DFT results

Q: What does DFT-r2SCAN give for Li_i^{0} in Ge5Si7 (space group P2) (48-atom host supercell)?
A: The maximum change in position of a host atom is 0.086 angstrom.

Q: What does r²SCAN+SOC give for the (100) face of Al3PtTi2 (space group Cmmm) (9.5 Å slab)?
A: The vacuum work function is 4.07 eV.

Task: estimate the HSEsol result for the (11-20) surface of K4BeP2 (space group R-3m) (11.0 Å film).
Answer: ionization energy 2.87 eV

Task: estimate the DD-PBE0 result for V_Zn^{0} (site 1 of 2) in Cd2Mg3O7Zn2 (space group Cm) (42-atom host supercell).
Answer: calculated width of the largest electronic gap close to E_F 1.405 eV, calculated energy separation between the highest filled and lowest empty states 0.821 eV, total spin moment m_s of the cell 2 μB and maximum local spin moment 0.741 μB